DFT results

compound, symmetry, theory, remark, result
O12Sn3Sr4V, "P21/m, #11", r²SCAN+U, -, calculated energy gap 1.2 eV
tavorite-type Fe(SO4)(OH), C2/c, r²SCAN, -, density ρ 3.21 g cm⁻³; energy relative to the most stable decomposition products -11 meV/atom; cohesive energy (E_coh) 4.47 eV/atom
GeMg12Mn2O16, "I4/mmm, #139", r²SCAN+U, -, site magnetic moment (max.) 4.18 μB; magnetization 0.00 T; energy change from FM to the most stable non-FM ordering -41.1 meV per magnetic atom
Pa2USb2N3, P4/nmm, r²SCAN, the magnetic order is undecided, magnetization M 0.4 μB per atom